[RPBE] PrNiIn(11-21) [P-62m] (remark: on the PrNi side of (11−21), S next to Pr, H to Ni and Pr): barrier to splitting adsorbed H2S in RPBE = 0.03 eV, transition-state energy for splitting H2S in RPBE = -0.30 eV